Simulation summary

When Fe₄Ni₅Rh₂ (P-1, #2) is calculated with r2SCAN, the formation energy per atom is -0.07 eV atom⁻¹.

When Mg₂Rh₂Zn₃ (C2/m, #12) is calculated with r2SCAN, the formation energy per atom is -0.39 eV atom⁻¹.

We ran r2SCAN+rVV10 on C₁₂H₈N₂O₆S (Pmn2₁, #31) and found that its formation energy per atom is -0.15 eV atom⁻¹.

We ran r2SCAN on Sc₆MnSn₂ (P-62m, #189) and found that its formation energy per atom is -0.46 eV atom⁻¹.

We ran r2SCAN on Zr2Zn16In (R3m) and found that its formation energy per atom is -0.16 eV atom⁻¹.

We ran r2SCAN+rVV10 on CrNb₃Te₆ (P6₃22, #182) and found that its formation energy per atom is -0.53 eV atom⁻¹.

When Y₂Cu₃AgAl₄ (P-4m2, #115) is calculated with r2SCAN, the formation energy per atom is -0.42 eV atom⁻¹.

We ran r2SCAN on Sr₃Rh₂Zn₄ (C2/m, #12) and found that its formation energy per atom is -0.33 eV atom⁻¹.